First-principles data

acid–base equilibrium [Mn(NH3)(H2O)5]³⁺ ⇌ H⁺ + [Mn(NH3)(OH)(H2O)4]²⁺ in aqueous medium
functional: ωB97M-V/SMD//B3LYP-D4 with no outer waters and a literature proton hydration energy
remark: this method missed its lab check; the method's mean absolute error on like measurements is 4.1 log units
pKa at 25 °C: -9.6
standard Gibbs energy of reaction at 25 °C: -54.6 kJ/mol

acid–base equilibrium [Ru(C2H7NO)(H2O)4]³⁺ ⇌ H⁺ + [Ru(C2H6NO)(H2O)4]²⁺ in aqueous medium, ligand, in any protonation state: ethanolamine
functional: r2SCAN-D4/SMD//B3LYP-D4 with no outer waters and a literature proton hydration energy
remark: the same calculation in ωB97M-V/SMD missed its lab check; the method's mean absolute error on like measurements is 4.0 log units
pKa at 25 °C: -7.6

acid dissociation [CaCl(H2O)6]⁺ ⇌ [CaCl(OH)(H2O)5] + H⁺ in water
functional: PBE0-D3(BJ)/SMD//B3LYP-D4 with no outer waters and a literature proton hydration energy
remark: the same calculation in ωB97M-V/SMD missed its lab check; the method's mean absolute error on like measurements is 4.1 log units
pKa at 25 °C: 15.8

ionization equilibrium [WO2Cl2(OH)(H2O)]⁻ ⇌ H⁺ + [WO2Cl2(OH)2]²⁻ in water
functional: ωB97M-V/C-PCM//B3LYP-D4 with no outer waters and a literature proton hydration energy
remark: the same calculation in ωB97M-V/SMD missed its lab check
pKa at 25 °C: 1.8